First-principles data

Task: estimate the r²SCAN+rVV10 result for Rb3Pm2SmS6 (rubidium promethium samarium sulfide) (space group C2/m, #12).
Answer: mean atomic volume 28.4 Å3/atom